DFT results

Formula & Symmetry & Case & Functional & Remark & Result \\
\hline
tetragonal AgMg$_2$BaSi & I4mm & neutral Si antisite on the Ag site (Si$_{\mathrm{Ag}}$), 25-atom cell, from the pure elements & vdW-DF-cx & doubtful: it includes the strain energy of another functional's geometry & E$_{form}$ -0.49 eV \\
rocksalt ZnO & Fm$\bar{3}$m & vanadium-for-Zn substitution, 3.7% V & DFT (r2SCAN) & - & M$_{tot}$ per cell 2.926 μ_B; max. atomic spin moment m$_s$ 2.354 μ_B \\
Al2TeS & P4/mmm & - & r2SCAN-L & - & volume per atom 21.4 Å³ per atom \\
cubic Ni$_2$As & Fm$\bar{3}$m & Ag-for-Ni substitution (Ag$_{\mathrm{Ni}}$), 1 in 16 & DFT (r2SCAN) & - & average DOS within approximately ±0.4 eV of the Fermi level 0.778 states/eV per atom \\